Calculated properties

Within r2SCAN+rVV10, a C atom (bonded to 3 H and In, and to Hf of the surface) of intact adsorbed InMe3 on clean monoclinic HfO2(001) slab (0.95 nm⁻² coverage) (remark: the surface is metastable, as it has a lower form) is found to have a C-H bond length (min) of 1.09 angstrom, a d_max(C–H) of 1.10 angstrom, a length of the C–In bond of 2.48 angstrom, an adsorbate–substrate bond distance d(C–Hf) of 2.38 angstrom and a Δz above the uppermost heavy atom of the adsorbate-free surface of 1.4 angstrom.
Within r2SCAN+rVV10, a C atom (bonded to 3 H and O) of intact adsorbed SiMe3(OMe) on hydroxylated (-111) face of monoclinic-phase ZrO2 bearing 4.5 bridging OH groups per square nanometer (0.75 nm⁻² coverage) (remark: a bond of the surface opens) is found to have a C-H bond length (min) of 1.08 angstrom, a d_max(C–H) of 1.09 angstrom, a length of the C–O bond of 1.45 angstrom and a Δz above the uppermost heavy atom of the adsorbate-free surface of 1.8 angstrom.
Within r2SCAN+rVV10, a C atom (bonded to 3 H and C; one of 8 alike) of intact adsorbed Hf(NEt2)4 on Mo(110) (clean surface) (0.65 nm⁻² coverage) is found to have a C-H bond length (min) of 1.09 angstrom, a d_max(C–H) of 1.10 angstrom, a d(C–C) of 1.51 angstrom and a Δz above the uppermost heavy atom of the adsorbate-free surface of 3.3 angstrom.
A C atom (bonded to 3 H and C; 2.8 Å above the adsorbate-free surface's top heavy atom) of intact adsorbed ZnEt2 on W(110) (clean surface) (0.88 nm⁻² coverage) was studied in r2SCAN+rVV10 (remark: at best metastable, as a reacted form is lower), where its C-H bond length (min) equals 1.09 angstrom, its d_max(C–H) equals 1.12 angstrom and its d(C–C) equals 1.52 angstrom.
A C atom (in C4H10AlO; bonded to 3 H and Al) of the adsorbed product of the step O-H* + AlMe2(OiPr) → O-AlMe(OiPr)* + CH4 on (010) β-Ga2O3 hydroxylated to 5.8 bridging and 5.8 terminal OH/nm² (0.73 nm⁻² coverage) was studied in r2SCAN+rVV10 (remark: the product may have lower forms), where its C-H bond length (min) equals 1.09 angstrom, its d_max(C–H) equals 1.10 angstrom, its length of the C–Al bond equals 1.99 angstrom and its Δz above the uppermost heavy atom of the adsorbate-free surface equals 1.7 angstrom.